DFT results

hydroxylated m-ZrO2(-111) surface (4.5 bridging OH/nm²), dicarbonyl(methylcyclopentadienyl)(nitrosyl)molybdenum adsorbed, 1.33 nm² cell
functional: r2SCAN+rVV10
shortest O–Zr distance between the molecule and the surface (O in the molecule, Zr in the surface): 2.52 angstrom
shortest O–H distance between the molecule and the surface (O in the molecule, H in the surface): 1.96 angstrom
Q_Bader(adsorbate): -0.01 e